First-principles data

Calculations on CHCCH adsorbed on Rh(211) with rev-vdW-DF2 yield a shortest bond from adsorbate C to surface Rh of 2.01 Å, a longest C-H bond length within the adsorbate of 1.11 Å and a longest C-C bond length within the adsorbate of 1.43 Å.